Calculated properties

compound & symmetry & functional & remark & net moment [μB/atom] \\
\hline
Ba3SrO3 & C2/m & DFT-r2SCAN & the magnetic order is undecided & 0.02 \\